[r2SCAN with HSE06 band edges] ScSi contact to InP (110) (remark: this method failed a lab check: a barrier's change between two contacts on one III–V crystal; this method failed a lab check: a barrier's change between two nitrides or other such compounds on Si or Ge): n-type SBH = 0.29 eV, p-type SBH = 1.04 eV
[r2SCAN+rVV10 with HSE06 band edges] monolayer ZrNCl on Ti(0001) (remark: the sheet didn't stay whole; this method failed a lab check: a barrier's change between two contacts, against spectra): n-type SBH = -0.327 eV, p-type SBH = 3.208 eV